Computed values

DFT-HSE06 run on Zr5In3 [Fmmm], (110) surface, 7.6 Å film finished: work function = 4.2 eV
DFT-PBEsol run on MgPtO₃ [R3c, #161], (11-20) face, 5.2 Å thick finished: work function = 6.1 eV
DFT-PBEsol run on Ca₂Mn₂P₂N [C2/m, #12], (010) face, 5.5 Å thick finished: work function = 3.8 eV
DFT-PBEsol run on TiMo4S8Se2, Fe substituting for Mo (site 2 of 4) in a sheet, 1 in 8 (remark: doubtful) finished: work function = 5.2 eV
DFT-PBEsol run on VFe₄AlSi₂ [R-3m, #166], (11-20) face, 9.8 Å thick finished: work function = 4.9 eV
DFT-r2SCAN run on stannite Cu₂HgGeS₄, (100) face, 13.6 Å thick finished: work function = 6.1 eV
DFT-PBEsol run on Cr₂RhN [R3m, #160], (11-20) face, 5.4 Å thick (remark: doubtful) finished: work function = 4.5 eV
r²SCAN+rVV10 run on LaNiCu₂ [P-1, #2], (001) face, 6.0 Å thick finished: work function = 4.2 eV
DFT-r2SCAN run on AgCu₂Sn₄, film with its surfaces parallel to the (10-11) planes, ca. 7 Å thick, in the ordered crystal's own setting, outermost Sn sites occupied by Bi finished: work function = 4.3 eV
DFT-r2SCAN run on Sr8Ag [I4/mmm], (100) surface, 20.5 Å film finished: work function = 2.6 eV
r²SCAN+SOC run on Ca4Ir [I41/amd], (001) surface, 4.0 Å film finished: work function = 2.6 eV
DFT-HSE06 run on V₈Mo₃ [C2/m, #12], (110) face, 7.9 Å thick finished: work function = 4.1 eV
DFT-HSE06 run on GaAl₃N₃Sb, free-standing 2D crystal (remark: doubtful) finished: work function = 4.6 eV
r²SCAN+SOC run on AuSb₂S₂ [P2₁/m, #11], free-standing 2D crystal, 2-layer-thick film (remark: doubtful) finished: work function = 5.3 eV
DFT-r2SCAN run on Fe₄Al₃Si [P4/mmm, #123], (110) face, 6.0 Å thick (remark: doubtful) finished: work function = 4.7 eV
AM05 run on SrAu₃ [R-3m, #166], (11-20) face, 7.0 Å thick (remark: doubtful) finished: work function = 3.7 eV